Computed values

[PBE with spin-orbit coupling, by independent particles and with the shift to HSE06's gap] Sc3RhO6 [No. 148], gap: HSE06, wavelength: 589, thickness: 500: high-frequency dielectric constant in the independent-particle approximation with spin-orbit coupling = 4.77
[PBE with spin-orbit coupling, by independent particles and with the shift to HSE06's gap] Lu2AgAuTe4 [No. 4], gap: HSE06, wavelength: 589, thickness: 500: high-frequency dielectric constant in the independent-particle approximation with spin-orbit coupling = 10.52
[PBE with spin-orbit coupling, by independent particles and with the shift to HSE06's gap] CsLiPtSe3 [No. 11], gap: HSE06, wavelength: 589, thickness: 500: high-frequency dielectric constant in the independent-particle approximation with spin-orbit coupling = 8.91